Computed values

LDA gives SrZnGe2O6 (space group R-3) a hole effective mass (harmonic mean over directions) of 2.153 m_0.
r2SCAN predicts that Al4ZrTi2O12 (space group R-3) (+1.5% uniaxial strain along [11-20]) has a hole effective mass (harmonic mean over directions) of 1.381 m_0, a strain-induced change in total energy of 2.067 meV/atom and a tension-positive uniaxial stress of 4.733 GPa.
TASK predicts that C2H6Zn (space group P21/c) (P = 4 GPa) (remark: doubtful) has a hole effective mass (harmonic mean over directions) of 1.707 m_0.
SCAN+rVV10 predicts that Pb2SeS (space group P-4m2) has a hole effective mass (harmonic mean over directions) of 0.544 m_0.
rev-vdW-DF2 gives C3BrN (space group P21/m) a hole effective mass (harmonic mean over directions) of 1.418 m_0.
BEEF-vdW gives CCl3F3Si (space group C2/m) (P = 2 GPa) a hole effective mass (harmonic mean over directions) of 2.524 m_0.
r2SCAN predicts that BaSrLi2S2F2 (space group P4mm) has a hole effective mass (harmonic mean over directions) of 1.082 m_0.
TASK predicts that Te2I (space group C2/m) has a hole effective mass (harmonic mean over directions) of 0.333 m_0.
rVV10 predicts that C3H8ClNO4 (space group P21/c) (at 1 GPa) (remark: doubtful) has a hole effective mass (harmonic mean over directions) of 4.821 m_0.
LDA gives CSe2 (space group Pbcn) (remark: doubtful) a hole effective mass (harmonic mean over directions) of 1.030 m_0.
mBEEF gives ScBiGa2O6 (scandium bismuth gallium oxide) (space group P-3) a hole effective mass (harmonic mean over directions) of 2.668 m_0.
SCC-DFTB+LJ (tight binding) predicts that C28H22O2S4 (space group P21/c) (P = 1 GPa) has a hole effective mass (harmonic mean over directions) of 3.179 m_0.